Computed values

Compound; System; Theory; Remark; Result
2×2 Ga adatom structure of clean GaN(000-1); neutral Ca atom on Ga's site, cell cross-section 1.05 nm² parallel to the surface; r2SCAN+rVV10; the polar slab has an unscreened field; "Bader charge of the Ca atom (in an adatom's place) 1.51 e; second-layer Ca Bader charge 1.53 e; q_Bader(Ca), fourth atomic layer 1.44 e; QTAIM charge of the Ca atom in the sixth atomic layer 1.45 e"
tetragonal barium titanium oxide; Ca_Ba center; DFT-r2SCAN; the perfect host is probably unstable at 0 K; "QTAIM charge of the Ca atom with the defect in the +2 charge state 1.64 e; QTAIM charge of the Ca atom with the defect in the 0 charge state 1.64 e"